DFT results

Task: estimate the r²SCAN+rVV10 result for a free-standing (100) film of 6 cation layers cut from polar orthorhombic (Pca21) Hf0.5Zr0.5O2 (polar axis c, Hf and Zr in alternate planes, with 2 NH3 taken up on each face per 26 Å² cell) (remark: not checked against measurements; sensitive to the arrangement of H; the k-mesh can miss a band edge).
Answer: IE (positive polar face) 3.59 eV and E_vac − E_VBM at the negative polar surface 4.31 eV

Q: What does HSE06 on r²SCAN+rVV10 geometries give for an m-ZrO2 (100) slab in vacuum (P21/c, 6 cation layers) (with 2 adsorbed NH3 per face in a 28 Å² surface unit cell) (remark: not checked against measurements; sensitive to the arrangement of H; the k-mesh can miss a band edge)?
A: The ionization energy averaged over both surfaces is 5.19 eV.

Q: What does one-shot HSE06 on r²SCAN+rVV10 orbitals and geometries give for a free-standing (111) film of 5 cation layers cut from cubic P-43m HfO2 (at -1.5% biaxial strain, bare, held to its symmetry) (remark: not checked against measurements; keeps its phase only while its symmetry is held; the k-mesh can miss a band edge)?
A: The IE (positive polar face) is 7.97 eV, the E_vac − E_VBM at the negative polar surface is 8.05 eV, the electron affinity of the positive polar surface is 2.19 eV, the E_ea (negatively polarised face) is 2.27 eV and the calculated band-gap energy (counting any surface states) is 5.78 eV.